Computed values

dilithium hexafluorozirconate (Li2ZrF6) (P-31m) by HSE06 => calculated band gap 9.04 eV
Zr2TlBI2 (P-3m1) by r²SCAN => magnetic moment 0.00 μB/atom
PtCs2As2 (Cmcm) by r²SCAN => magnetic moment 0.00 μB/atom
AlNaTe2 (I4/mcm) by r²SCAN+rVV10 => volume 28.7 Å³/atom
yttrium oxytelluride (Y2O2Te) (I4/mmm), (001) surface by r²SCAN+rVV10 => ionization potential 6.18 eV
HfO2 with a vacant 4-coordinated lattice site at Δμ(O) = −1.9 eV by VASP (PBEsol, Makov-Payne) (remark: Fermi level 2 eV below the conduction edge) => formation energy 3.65 eV
ZrSrTeO6 (P312) by r²SCAN+rVV10 => formation energy -2.58 eV/atom
Au–GaP(110) interface by our DFT code (PBE) => electron barrier 1.54 eV, work of separation 1.44 J/m², pinning slope S 0.042 [experiment: Au on GaP: Schottky barrier for electrons 1.3 eV (300 K, n-type; average where reported values spread)]
Sr2LuTaO6 (C2/m) by r²SCAN => formation energy -3.48 eV/atom
ThPt3S4 (211) (Pm-3n) by r²SCAN+rVV10 => work function 4.61 eV
Cd-doped (10^19 cm⁻³) GaSb alloyed with 10% AlSb and grown at 525 °C with an anion share of 0.45 by our DFT code (r²SCAN) (remark: in holes, at the solubility limit) => log10 of the doping limit per cm³ 20.01
CsLa2Th2Ni4 (Immm) by r²SCAN+rVV10 => density 7.47 g/cm³, energy above competing phases 94 meV/atom, cohesive energy 4.81 eV/atom, states at Fermi level 0.89 per eV per atom